Calculated properties

Mg₃ScY₂ [P4/mmm, no. 123] by r2SCAN => spontaneous magnetization 0.013 T, spin polarization P at the Fermi energy -14 %
Mn₄MgO₈ [Pc, no. 7] by r²SCAN+U => spontaneous magnetization 0.24 T
V₃Mn₂Te₈ [C2/m, no. 12] by r²SCAN+rVV10 => spontaneous magnetization 0.46 T, spin polarization P at the Fermi energy 73 %
Rh₂PdMgO₆ [Cmmm, no. 65] by r2SCAN => spontaneous magnetization 0.18 T, spin polarization P at the Fermi energy -77 %